RuSi [Pm-3m], dissolved Ge, rich limits set by the pure elements or spontaneous vacancies, ignoring other compounds
functional: r2SCAN
remark: this method missed its lab check; may not be converged with the cell's size; this route is in doubt
equilibrium activation energy Q for diffusion via Ru vacancies in the Ru-rich limit, measured from its lowest-energy site: 7.22 eV
activation energy for Ru-vacancy-mediated diffusion at equilibrium under Si-rich conditions, referenced to the most stable site: 6.41 eV

RuTi [No. 221], Zr impurity, element-rich limits at μ_i = μ_i(pure element) or where a vacancy formation energy reaches zero, other compounds neglected
functional: PBEsol on r2SCAN geometries
remark: the same calculation in r2SCAN missed its lab check; may not be converged with the cell's size; this route is in doubt
equilibrium activation energy Q for diffusion via Ru vacancies in the Ru-rich limit, measured from its lowest-energy site: 10.19 eV
activation energy for Ru-vacancy-mediated diffusion at equilibrium under Ti-rich conditions, referenced to the most stable site: 5.66 eV